| compound | space group | system | theory | distance from the Pd atom to its nearest neighbour, S (charge +2) [Å] | distance from the Pd atom to its nearest neighbour, S (charge +1) [Å] | distance from the Pd atom to its nearest neighbour, S (charge 0) [Å] |
|---|---|---|---|---|---|---|
| Ge4SeS3 | No. 2 | interstitial palladium, ordered phase of the alloy | DD-RSH-CAM | 2.36 | 2.35 | 2.29 |